Si-H bond oxidation by H2O2 together with F⁻ in water, with the Si(SiH3)(OH)2-H cluster representing silicon, 3 extra explicit H2O, preassociated etchant at 1 mol/L, multistep oxidation | ωB97M-V/C-PCM//B3LYP-D4 (remark: this method missed its lab check; probably too high, as this functional overestimates saddles with a long O-O bond) | second-transition-state Gibbs free energy relative to the reactant asymptote, H-O forms, Si-H breaks, O-O breaks and 2 H transfers, 25 °C: 98.7 kJ/mol